perovskite phase of BaTiO$_3$, pseudomorphic (111) layer, biaxial strain ε$_∥$ = 0%, sp. gr. Cm
functional: r2SCAN+rVV10
remark: not checked against measurements; functionals give different space groups
E(strained) − E(stress-free): 0.1 meV per formula unit
average in-plane stress (tensile positive): -0.1 GPa